Computed values

compound  symmetry  theory  remark  energy relative to the composition-weighted average of ZrNbSn and ZrNbGe in their I4/mmm forms [meV/atom]
ordered ZrNbSn<sub>0.5</sub>Ge<sub>0.5</sub>  Cmcm  r2SCAN  doubtful: the cell and its end members may not have kept one structure  35.65
Zr4Nb4SnGe3  Amm2  PET-OMat-S (machine-learned potential)  doubtful: the cell and its end members may not have kept one structure  20.99